* InGaZnO<sub>4</sub> (amorphous, low density, 5.24 g/cm³), O atom (bonded to 1 In, 1 Ga and 1 Zn at 1.84 to 2.20 Å), defect-free, quenched sample 4: LAK on r²SCAN geometries (remark: such values missed their lab check; a learned potential made the glass) quadrupole coupling C_Q of ¹⁷O 3.45 MHz